When Ta_Ba in EuGe2-type BaSi2 (x_Ta = 11.1%) is calculated with DFT (PBEsol), the density of states N(E) averaged over approximately EF ± 0.4 eV is 0.440 states/eV per atom.

When Sn3Sb2Se6 (space group P-31m) is calculated with vdW-DF-cx (remark: doubtful), the density of states N(E) averaged over approximately EF ± 0.4 eV is 0.123 states/eV per atom.

We ran DFT-LDA on N_i^{0} in Co4YBaP4 (space group P4/mmm) (40-atom supercell) (remark: doubtful: the cells may be in different spin or electronic states, so their differences needn't come from the stated change) and found that its density of states N(E) averaged over approximately EF ± 0.4 eV is 0.739 states/eV per atom.

When H_N (site 6 of 6) in NbZr4HfN6 (space group P3m1) (on 1 of 18 sublattice sites) is calculated with r2SCAN+SOC, the density of states N(E) averaged over approximately EF ± 0.4 eV is 0.301 states/eV per atom.